Simulation summary

Ga on In's site next to interstitial H in bixbyite In2O3 (Ia-3) (charge +1, on the In site with 6 O at 2.13 to 2.23 Å, atom: In with 6 O at 2.16 to 2.21 Å, 2.3 Å from the defect) was studied in PBEsol ΔSCF on r²SCAN geometries (remark: such values missed their lab check, which had only other elements), where its core-level In 3d binding-energy shift (relative to the same site in the perfect crystal) equals 0.54 eV and its core-level In 3d binding-energy shift (relative to the mean over In's sites in the perfect crystal) equals 0.55 eV.
Within r²SCAN ΔSCF, an In atom (neighbours O at 2.13, 2.16, 2.23, 2.23 and 2.51 Å; H at 1.85 Å; nearest metal In at 3.27 Å; 1.85 Å from the defect) at an O vacancy holding one H (charge -1; as H on metal; the missing O was bonded to 3 In; nearest metals In at 2.1 Å, In at 2.1 Å, In at 3.1 Å, In at 3.6 Å and Ga at 3.7 Å) in amorphous In-Ga-Zn oxide (In:Ga:Zn = 10:1:1) (remark: not checked against measurements; a learned potential made the glass; it may ionize in a larger cell; metals trap two of the electrons, and in HSE06 such forms are almost never as stable as charge +1; includes a lasting rearrangement of the glass; without the cell's charged background, about 0.2 eV higher per unit of positive charge) is found to have a core-level In 3d binding-energy shift (relative to its element's mean in the defect-free film) of -0.02 eV.
An In atom (with a share of the trapped electrons; neighbours O at 2.15, 2.22 and 2.36 Å; nearest metal Zn at 2.72 Å; 3.9 Å from the defect) at interstitial H (charge -1; as a hydroxyl; nearest metals Zn at 2.5 Å, Zn at 2.5 Å, Zn at 3.2 Å, Ga at 3.6 Å and In at 3.6 Å) in low-density amorphous structure of InGaZnO<sub>4</sub> at 4.75 grams per cubic centimetre was studied in LAK ΔSCF on r²SCAN geometries (remark: not checked against measurements; a learned potential made the glass; metals trap two of the electrons, and in HSE06 such forms are almost never as stable as charge +1; without the cell's charged background, about 0.2 eV higher per unit of positive charge), where its core-level In 3d binding-energy shift (relative to its element's mean in the defect-free film) equals -0.55 eV.
An In atom (neighbours O at 2.09, 2.13, 2.15 and 2.15 Å; H at 1.83 Å; nearest metal Ga at 3.25 Å; 1.83 Å from the defect) at an O vacancy holding one H (charge +1; as H on metal; the missing O was bonded to 2 In and 1 Ga; nearest metals Ga at 1.9 Å, In at 2.0 Å, In at 2.1 Å, Ga at 3.4 Å and In at 3.6 Å) in amorphous indium gallium oxide with an atomic In:Ga ratio of 2:1 was studied in r²SCAN ΔSCF (remark: not checked against measurements; a learned potential made the glass; without the cell's charged background, about 0.2 eV higher per unit of positive charge), where its core-level In 3d binding-energy shift (relative to its element's mean in the defect-free film) equals 0.08 eV.
An In atom (neighbours O at 2.18, 2.24 and 2.29 Å; H at 1.86 Å; nearest metal Zn at 2.68 Å; 1.86 Å from the defect) at an O vacancy holding one H (charge -1; as H on metal; the missing O was bonded to 2 In, 1 Ga and 1 Zn; nearest metals In at 2.0 Å, In at 2.2 Å, Ga at 2.2 Å, Zn at 2.3 Å and Ga at 3.5 Å) in amorphous multicomponent oxide with In, Ga and Zn cations in a mole ratio of 1:3:2 was studied in r²SCAN ΔSCF (remark: not checked against measurements; a learned potential made the glass; metals trap two of the electrons, and in HSE06 such forms are almost never as stable as charge +1; without the cell's charged background, about 0.2 eV higher per unit of positive charge), where its core-level In 3d binding-energy shift (relative to its element's mean in the defect-free film) equals 0.16 eV.
Within LAK ΔSCF on r²SCAN geometries, an In atom (with a share of the trapped electrons; neighbours O at 2.13, 2.15 and 2.25 Å; nearest metal Zn at 2.82 Å; 5.15 Å from the defect) at an O vacancy holding one H (charge -1; as H on metal; the missing O was bonded to 2 In and 1 Zn; nearest metals In at 1.9 Å, Zn at 2.1 Å, In at 2.2 Å, In at 3.2 Å and Zn at 3.6 Å) in amorphous indium zinc oxide with an atomic In:Zn ratio of 1:1 (remark: not checked against measurements; a learned potential made the glass; the structure isn't a minimum in HSE06; it may ionize in a larger cell; metals trap two of the electrons, and in HSE06 such forms are almost never as stable as charge +1; without the cell's charged background, about 0.2 eV higher per unit of positive charge) is found to have a core-level In 3d binding-energy shift (relative to its element's mean in the defect-free film) of -0.59 eV.
Within LAK ΔSCF on r²SCAN geometries, an In atom (with a share of the trapped electrons; neighbours O at 2.15, 2.18 and 2.46 Å; nearest metal In at 2.81 Å; 2.0 Å from the defect) at an O vacancy (charge 0; the missing O was bonded to 2 In and 2 Zn; nearest metals In at 2.0 Å, In at 2.2 Å, Zn at 2.6 Å, Zn at 3.1 Å and In at 3.7 Å) in amorphous multicomponent oxide with In, Ga and Zn cations in a mole ratio of 2:1:2 (remark: not checked against measurements; a learned potential made the glass; it may ionize in a larger cell) is found to have a core-level In 3d binding-energy shift (relative to its element's mean in the defect-free film) of -0.53 eV.
Within LAK ΔSCF on r²SCAN geometries, an In atom (neighbours O at 2.11, 2.14, 2.15, 2.22, 2.31 and 2.44 Å; nearest metal Ga at 3.03 Å; 2.78 Å from the defect) at interstitial H (charge +1; as a hydroxyl; nearest metals In at 2.6 Å, In at 2.7 Å, In at 2.8 Å, Ga at 2.8 Å and In at 2.9 Å) in amorphous multicomponent oxide with In, Ga and Zn cations in a mole ratio of 3:1:2 (remark: not checked against measurements; a learned potential made the glass; without the cell's charged background, about 0.2 eV higher per unit of positive charge) is found to have a core-level In 3d binding-energy shift (relative to its element's mean in the defect-free film) of 0.37 eV.
Within r²SCAN ΔSCF, an In atom (neighbours O at 2.00, 2.01, 2.13, 2.14 and 2.55 Å; nearest metal Ga at 3.24 Å; 3.0 Å from the defect) at an O vacancy (charge +2; the missing O was bonded to 4 In; nearest metals In at 2.3 Å, In at 2.3 Å, In at 2.5 Å, In at 3.0 Å and In at 3.2 Å) in amorphous indium gallium oxide with an atomic In:Ga ratio of 3:1 (remark: not checked against measurements; a learned potential made the glass; includes a lasting rearrangement of the glass; without the cell's charged background, about 0.2 eV higher per unit of positive charge) is found to have a core-level In 3d binding-energy shift (relative to its element's mean in the defect-free film) of 0.34 eV.
Within r²SCAN ΔSCF, an In atom (with a share of the trapped electrons; neighbours O at 2.09, 2.12, 2.19 and 2.53 Å; nearest metal In at 2.93 Å; 4.32 Å from the defect) at interstitial H (charge -1; as a hydroxyl; nearest metals Ga at 2.5 Å, Ga at 2.6 Å, In at 2.7 Å, In at 2.7 Å and In at 2.8 Å) in amorphous multicomponent oxide with In, Ga and Zn cations in a mole ratio of 2:1:1 (remark: not checked against measurements; a learned potential made the glass; metals trap two of the electrons, and in HSE06 such forms are almost never as stable as charge +1; includes a lasting rearrangement of the glass; without the cell's charged background, about 0.2 eV higher per unit of positive charge) is found to have a core-level In 3d binding-energy shift (relative to its element's mean in the defect-free film) of 0.18 eV.
An In atom (with a share of the trapped electrons; neighbours O at 2.08, 2.13 and 2.26 Å; nearest metal Ga at 2.59 Å; 3.59 Å from the defect) at interstitial H (charge -1; as a hydroxyl; nearest metals In at 2.6 Å, In at 2.7 Å, Ga at 2.9 Å, Ga at 3.0 Å and Ga at 3.2 Å) in amorphous indium gallium oxide with an atomic In:Ga ratio of 1:2 was studied in LAK ΔSCF on r²SCAN geometries (remark: not checked against measurements; a learned potential made the glass; metals trap two of the electrons, and in HSE06 such forms are almost never as stable as charge +1; includes a lasting rearrangement of the glass; without the cell's charged background, about 0.2 eV higher per unit of positive charge), where its core-level In 3d binding-energy shift (relative to its element's mean in the defect-free film) equals -0.76 eV.
Within LAK ΔSCF on r²SCAN geometries, an In atom (with a share of the trapped electrons; neighbours O at 2.12, 2.16, 2.18 and 2.57 Å; nearest metal Zn at 2.93 Å; 1.77 Å from the defect) at an O vacancy (charge 0; the missing O was bonded to 2 In and 2 Zn; nearest metals In at 1.8 Å, Zn at 2.0 Å, Zn at 2.1 Å, In at 2.4 Å and Zn at 3.2 Å) in amorphous multicomponent oxide with In, Ga and Zn cations in a mole ratio of 3:1:1 (remark: not checked against measurements; a learned potential made the glass) is found to have a core-level In 3d binding-energy shift (relative to its element's mean in the defect-free film) of -0.52 eV.
Within HSE06 ΔSCF on r²SCAN geometries, the As<sub>In</sub> defect in ZB InP (charge +2, atom: In with 4 P at 2.54 to 2.65 Å, 4.2 Å from the defect) (remark: such values missed their lab check, which had only other elements; one k-point can split like atoms by about 0.3 eV) is found to have a core-level In 3d binding-energy shift (relative to the perfect crystal) of 0.57 eV.
An In atom (neighbours O at 2.04, 2.07, 2.12, 2.17 and 2.18 Å; nearest metal Zn at 2.98 Å; 2.54 Å from the defect) at interstitial H (charge +1; as a hydroxyl; nearest metals Ga at 2.5 Å, In at 2.5 Å, In at 2.5 Å, Zn at 2.7 Å and In at 3.3 Å) in amorphous multicomponent oxide with In, Ga and Zn cations in a mole ratio of 4:1:1 was studied in r²SCAN ΔSCF (remark: not checked against measurements; a learned potential made the glass; without the cell's charged background, about 0.2 eV higher per unit of positive charge), where its core-level In 3d binding-energy shift (relative to its element's mean in the defect-free film) equals 0.31 eV.
Within HSE06 ΔSCF on r²SCAN geometries, an In atom (neighbours O at 2.12, 2.14, 2.16, 2.16 and 2.22 Å; nearest metal Zn at 3.05 Å; 2.89 Å from the defect) at interstitial H (charge +1; as a hydroxyl; nearest metals Zn at 2.6 Å, Ga at 2.7 Å, Zn at 2.8 Å, Zn at 2.8 Å and In at 2.9 Å) in amorphous multicomponent oxide with In, Ga and Zn cations in a mole ratio of 5:1:6 (remark: not checked against measurements; a learned potential made the glass; without the cell's charged background, about 0.2 eV higher per unit of positive charge) is found to have a core-level In 3d binding-energy shift (relative to its element's mean in the defect-free film) of 1.00 eV.
Within PBEsol ΔSCF on HSE06 geometries, an In atom (bonded to 4 O at 2.00 to 2.09 Å; 3.4 Å into the amorphous In2O3 from the interface) in a stack of all-amorphous HfO<sub>2</sub>-on-In<sub>2</sub>O<sub>3</sub> stack (remark: atoms' shifts narrowly missed their lab check; one small model of the interface) is found to have a core-level In 3d binding-energy shift (relative to the mean line inside the amorphous In2O3) of 0.20 eV, an initial-state part of the In 3d shift (relative to the mean line inside the amorphous In2O3) of 0.22 eV and a final-state (screening) part of the In 3d shift (relative to the mean line inside the amorphous In2O3) of -0.02 eV.
Within LAK ΔSCF on r²SCAN geometries, the nearest metal to an H on metal at interstitial H (charge -1) in amorphous multicomponent oxide with In, Ga and Zn cations in a mole ratio of 5:1:3 (remark: not checked against measurements; a learned potential made the glass; without the cell's charged background, about 0.2 eV higher per unit of positive charge; some sites include a lasting rearrangement of the glass; most sites probably have a lower form) is found to have a core-level In 3d binding-energy shift (relative to its element's mean in the defect-free film, mean over 9 sites where that is In) of -0.21 eV, a core-level In 3d binding-energy shift (relative to its element's mean in the defect-free film, lowest of 9 sites where that is In) of -0.51 eV, a core-level In 3d binding-energy shift (relative to its element's mean in the defect-free film, highest of 9 sites where that is In) of 0.02 eV, a core-level Zn 2p binding-energy shift (relative to its element's mean in the defect-free film, mean over 7 sites where that is Zn) of -0.15 eV, a core-level Zn 2p binding-energy shift (relative to its element's mean in the defect-free film, lowest of 7 sites where that is Zn) of -0.33 eV and a core-level Zn 2p binding-energy shift (relative to its element's mean in the defect-free film, highest of 7 sites where that is Zn) of 0.12 eV.
An In atom (with a share of the trapped electrons; neighbours O at 2.11, 2.12, 2.23 and 2.63 Å; nearest metal In at 2.86 Å; 2.5 Å from the defect) at an O vacancy holding one H (charge -1; as H on metal; the missing O was bonded to 2 In and 1 Zn; nearest metals In at 2.0 Å, Zn at 2.3 Å, In at 2.5 Å, Ga at 2.8 Å and Ga at 3.4 Å) in amorphous multicomponent oxide with In, Ga and Zn cations in a mole ratio of 3:2:1 was studied in r²SCAN ΔSCF (remark: not checked against measurements; a learned potential made the glass; it may ionize in a larger cell; metals trap two of the electrons, and in HSE06 such forms are almost never as stable as charge +1; without the cell's charged background, about 0.2 eV higher per unit of positive charge), where its core-level In 3d binding-energy shift (relative to its element's mean in the defect-free film) equals -0.63 eV.
The In<sub>Si</sub>-C<sub>i</sub> complex in diamond cubic Si (Fd-3m, no. 227) (charge -1, atom: In with 5 Si at 2.54 to 3.06 Å, part of the defect) was studied in HSE06 ΔSCF on r²SCAN geometries (remark: such values missed their lab check, which had only other elements; one k-point can split like atoms by about 0.3 eV), where its core-level In 3d binding-energy shift (relative to In on Si's site at charge -1) equals 0.48 eV.
Within r²SCAN ΔSCF on HSE06 geometries, an In atom (bonded to 4 O at 2.06 to 2.12 Å; 2.5 Å from the defect's centre; 0.4 Å into the amorphous Al2O3 from the interface) at an O vacancy (charge +2; 2.0 Å into the amorphous Al2O3 from the interface) in a stack of amorphous Al2O3 on amorphous InGaZnO4 (remark: atoms' shifts narrowly missed their lab check; one small model of the interface; includes a wider rearrangement of the stack; the band offset between the layers probably has the wrong sign; not converged with the cell's size) is found to have a core-level In 3d binding-energy shift (relative to the mean line inside the amorphous InGaZnO4 without the defect) of 0.69 eV.
An In atom (neighbours O at 2.03, 2.08, 2.19, 2.46, 2.48 and 2.50 Å; nearest metal Ga at 3.16 Å) in amorphous multicomponent oxide with In, Ga and Zn cations in a mole ratio of 1:3:6 (undefected host, quenched structure no. 4) was studied in r²SCAN ΔSCF (remark: not checked against measurements; a learned potential made the glass), where its core-level In 3d binding-energy shift (relative to its element's mean in the defect-free film) equals 0.42 eV.
An In atom (bonded to 5 O at 2.06 to 2.25 Å; 2.7 Å from the defect's centre; 0.3 Å into the amorphous InGaZnO4 from the interface) at an O vacancy with added H (charge +3; 0.4 Å into the amorphous InGaZnO4 from the interface) in a stack of a-SiO<sub>2</sub>/a-InGaZnO<sub>4</sub> stack (model 2) was studied in PBEsol ΔSCF on HSE06 geometries (remark: atoms' shifts narrowly missed their lab check; one small model of the interface; includes a wider rearrangement of the stack; atoms move off their sites; the passivant doesn't stay bonded at the defect; a final state kept from drawing electrons into an empty level), where its core-level In 3d binding-energy shift (relative to the same atom without the defect) equals 1.25 eV, its initial-state part of the In 3d shift (relative to the same atom without the defect) equals 1.43 eV and its final-state (screening) part of the In 3d shift (relative to the same atom without the defect) equals -0.18 eV.
An In atom (with a share of the trapped electrons; neighbours O at 2.09, 2.19, 2.29 and 2.38 Å; nearest metal In at 2.87 Å; 1.55 Å from the defect) at an O vacancy (charge 0; the missing O was bonded to 2 In and 1 Ga; nearest metals In at 1.6 Å, In at 1.8 Å, Ga at 2.2 Å, Ga at 3.6 Å and Ga at 3.7 Å) in amorphous In-Ga oxide (In:Ga = 1:1) was studied in LAK ΔSCF on r²SCAN geometries (remark: not checked against measurements; a learned potential made the glass), where its core-level In 3d binding-energy shift (relative to its element's mean in the defect-free film) equals -0.61 eV.